YInSe<sub>3</sub> (No. 160) by vdW-DF → calculated minimum vertical band gap 0.543 eV
Ag<sub>2</sub>UO<sub>4</sub> (No. 65) by MS-PBEl → calculated minimum vertical band gap 1.077 eV
HfSn2S6, sheet, +2.4% biaxial strain in its plane by DFT (PBEsol) → calculated minimum vertical band gap 1.340 eV
alpha-Na<sub>2</sub>CO<sub>3</sub>, -1.5% biaxial strain parallel to (0001) by GW (G₀W₀@PBE) → calculated minimum vertical band gap 5.923 eV
Ga<sub>2</sub>Al<sub>5</sub>P<sub>7</sub> (No. 160), uniaxial [11-20] strain of +1% by hybrid DFT (HSE06) → calculated minimum vertical band gap 2.919 eV, ΔE vs. the undeformed cell 0.809 meV atom⁻¹, uniaxial tensile stress (negative in compression) 1.411 GPa
KNa<sub>2</sub>YCl<sub>6</sub> (No. 146), -3% biaxial strain parallel to (0001) by hybrid DFT (HSE06) → calculated minimum vertical band gap 6.851 eV, ΔE vs. the undeformed cell 5.885 meV atom⁻¹, ⟨σ<sub>∥</sub>⟩ (tension positive) -1.010 GPa
BeCu<sub>2</sub>GeS<sub>4</sub> (No. 82) by HSE12s → calculated minimum vertical band gap 2.749 eV, median optical transition energy E<sub>med</sub> 7.098 eV
Cu<sub>6</sub>V<sub>2</sub>S<sub>4</sub>TeSe<sub>3</sub> (No. 8) by r2SCAN0 → calculated minimum vertical band gap 2.649 eV
C<sub>8</sub>H<sub>6</sub>O<sub>4</sub>S<sub>2</sub>W (No. 2), under an applied pressure of 2 GPa by optB86b-vdW → calculated minimum vertical band gap 1.713 eV
LaScAl2O6 (P4/mmm), +2.25% shear strain between [100] and [001] by GW (G₀W₀@PBE) → calculated minimum vertical band gap 3.836 eV
Hf<sub>3</sub>WN<sub>6</sub> (No. 36) by optB86b-vdW → calculated minimum vertical band gap 1.982 eV
TlAu<sub>2</sub>PO<sub>4</sub> (No. 121) by DFT (PBEsol) → calculated minimum vertical band gap 0.711 eV
SrHfPb<sub>2</sub>O<sub>6</sub> (No. 216) by hybrid DFT (HSE06) → calculated minimum vertical band gap 4.205 eV
Hf<sub>2</sub>Zr<sub>2</sub>Se<sub>7</sub>Te (No. 8), under an applied pressure of 1.5 GPa by HSE06+D3(BJ) (remark: doubtful: the gap is so narrow that the bands may be crossed or inverted) → calculated minimum vertical band gap 0.107 eV
MgZnBiSbN4 (Pc), -1% biaxial strain in the (001) plane by hybrid DFT (HSE06) → calculated minimum vertical band gap 2.245 eV, median optical transition energy E<sub>med</sub> 5.531 eV
C<sub>6</sub>HBr<sub>2</sub>N<sub>3</sub>O<sub>6</sub> (No. 5) by r2SCAN+rVV10 → calculated minimum vertical band gap 2.734 eV